Simulation summary

| Compound | Symmetry | System | Theory | Result |
|---|---|---|---|---|
| HfSiC$_{2}$ | R3m, no. 160 | under 3 GPa | HSE06@PBE | computed direct band gap 2.107 eV |
| ordered HfSi$_{0.5}$Ge$_{0.5}$O$_{4}$ | Imm2, no. 44 | - | SevenNet-0+D3(BJ) (machine-learned potential) | lowest Γ-point phonon frequency excluding acoustic modes (imaginary reported as negative) 83.88 cm⁻¹ |